DFT results

* tungsten hafnium tantalum carbide W3Hf2Ta3C8 (space group P2/m, No. 10): PBEsol near-Fermi-level density of states (DOS, window half-width ≈ 0.4 eV) 0.309 states/eV per atom
* Sc-Zn-Sn-Pb compound Sc6Zn6SnPb2 (space group C2/m, No. 12), at 9 GPa: TM near-Fermi-level density of states (DOS, window half-width ≈ 0.4 eV) 0.694 states/eV per atom
* MnAlGe (manganese aluminum germanide) (space group Pmmn, No. 59), ++−− spin pattern: LDA near-Fermi-level density of states (DOS, window half-width ≈ 0.4 eV) 0.774 states/eV per atom, maximum local spin moment 1.413 μ_B, relative total energy (ferromagnetic start = 0) 47.40 meV per Mn atom; vs lab value: MnAlGe (Cu2Sb type, P4/nmm): ordered moment = 1.7 μB (for Mn, M(I) site)
* Cu3AsS3Se (space group Cm): SCAN near-Fermi-level density of states (DOS, window half-width ≈ 0.4 eV) 0.230 states/eV per atom